DFT results

crystal & method & log10(ρc [Ω·cm²]) \\
\hline
a-Pt₀.₅₀Si₀.₅₀/Si interface model 2 with B_Si in plane 2 (site 4, 4 Si in the first shell) & a tunnelling model on HSE06+SOC & -9.28 \\
Sn in a void of the film (site 1, with 7 Si as neighbours) at a contact of amorphous Mo0.33Si0.67 on Si, sample 3 & a tunnelling model on HSE06+SOC & -8.70 \\
B for Si in the film (site 1, with 4 Ti and 3 Si as neighbours) at a contact of amorphous Ti0.50(Si,Ge)0.50 on Si0.5Ge0.5, sample 4 & a tunnelling model on HSE06+SOC & -8.78 \\
Sb for Ge in plane 3 (site 4, with 1 Ti, 1 Ge and 3 Si as neighbours) at a contact of amorphous Ti0.33(Si,Ge)0.67 on Si0.5Ge0.5, sample 4 & a tunnelling model on HSE06+SOC & -9.22 \\
a-Ti₀.₅₀Si₀.₅₀/Si interface model 14 with Sb_Si in plane 3 (site 4, 4 Si in the first shell) & a tunnelling model on HSE06+SOC & -9.22 \\
substitutional B on Si site 2 (1 Ti and 3 Si neighbors) in layer 2 of the a-Ti₀.₅₀Si₀.₅₀/Si interface (sample 16) & a tunnelling model on HSE06+SOC & -8.92 \\
Ga for Ge in the film (site 13, with 8 Ti and 1 Si as neighbours) at a contact of amorphous Ti0.50(Si,Ge)0.50 on Si0.5Ge0.5, sample 3 & a tunnelling model on HSE06+SOC & -8.79 \\
a-Y₀.₃₃Si₀.₆₇/Si interface model 4 with B_Si in plane 1 (site 1, 4 Si in the first shell) & a tunnelling model on HSE06+SOC & -9.24 \\
substitutional S on Si site 3 (6 Ti and 2 Si neighbors) in layer 1 of the a-Ti₀.₅₀Si₀.₅₀/Si interface (sample 11) & a tunnelling model on HSE06+SOC & -8.82 \\
Ge-site As impurity in the a-Ti₀.₅₀(Si,Ge)0.50 contact layer on Si₀.₅Ge₀.₅ (sample 6, site 6, coordination shell: 5 Ti, 2 Si) & a tunnelling model on HSE06+SOC & -8.72 \\
a-Ti₀.₅₀(Si,Ge)0.50/Si₀.₅Ge₀.₅ contact sample #3 with P_Ge at film site #3 (5 Ti + 2 Ge coordination) & a tunnelling model on HSE06+SOC & -8.49 \\
a-Co₀.₅₀Si₀.₅₀/Si interface model 1 with P_Si in plane 4 (site 2, 4 Si in the first shell) & a tunnelling model on HSE06+SOC & -9.27 \\
interstitial B in the amorphous film of an a-Hf₀.₅₀Si₀.₅₀/Si contact (site 2, 3 Hf and 5 Si neighbors, sample 3) & a tunnelling model on HSE06+SOC & -8.21 \\
As for Si in the film (site 1, with 2 Ti and 4 Si as neighbours) at a contact of amorphous Ti0.50Si0.50 on Si, sample 6 & a tunnelling model on HSE06+SOC & -9.33 \\
sample 3 of the Si/amorphous Ni₀.₅₀Si₀.₅₀ junction with Si replaced by P at site 1 of the film (neighbour shell of 1 Ni and 3 Si) & a tunnelling model on HSE06+SOC & -8.56 \\
sample 8 of the Si/amorphous Ti₀.₅₀Si₀.₅₀ junction with Si replaced by Se at site 13 of the film (neighbour shell of 6 Ti and 1 Si) & a tunnelling model on HSE06+SOC & -8.95 \\
S substituting for Si at site 1, coordinated by 3 Ge and 1 Si, in an amorphous Ti₀.₅₀(Si,Ge)0.50 contact layer on Si₀.₅Ge₀.₅ (wide sample 1) & a tunnelling model on HSE06+SOC & -8.87 \\
P substituting for Si in the film (site 23, 7 Ti and 2 Si neighbors) of the amorphous Ti₀.₅₀Si₀.₅₀/Si contact (wide sample 7) & a tunnelling model on HSE06+SOC & -8.95 \\
substitutional As on Si site 1 (1 Co and 3 Si neighbors) in layer 1 of the a-Co₀.₅₀Si₀.₅₀/Si interface (sample 2) & a tunnelling model on HSE06+SOC & -8.87 \\
Sb for Si in plane 2 (site 1, with 4 Si as neighbours) at a contact of amorphous Mo0.33Si0.67 on Si, sample 4 & a tunnelling model on HSE06+SOC & -9.05 \\
a-Ti₀.₅₀Ge₀.₅₀/Ge interface model 2 with As_Ge in plane 3 (site 1, 4 Ge in the first shell) & a tunnelling model on HSE06+SOC & -9.42 \\
Al for Si in plane 2 (site 2, with 4 Si as neighbours) at a contact of amorphous Ti0.33Si0.67 on Si, sample 4 & a tunnelling model on HSE06+SOC & -9.20 \\
amorphous Ti₀.₅₀(Si,Ge)0.50 contact to Si₀.₅Ge₀.₅ with In replacing Ge in the film (wide sample 4, site 15, neighbouring atoms 5 Ti, 2 Ge and 2 Si) & a tunnelling model on HSE06+SOC & -8.81 \\